Simulation summary

We ran r²SCAN+rVV10 on InCl3 adsorbed on bare CoSi2(111), ending in a Si-Co-Si trilayer (coverage 0.91 per nm², intact) (remark: at best metastable, as a reacted form is lower in r2SCAN+rVV10) and found that its shortest interfacial In-Si bond, adsorbate In to substrate Si is 2.80 angstrom, its shortest interfacial In-Co bond, adsorbate In to substrate Co is 2.51 angstrom, its shortest interfacial Cl-Si bond, adsorbate Cl to substrate Si is 2.22 angstrom and its largest change in In-Cl bond length on adsorption is 0.406 angstrom.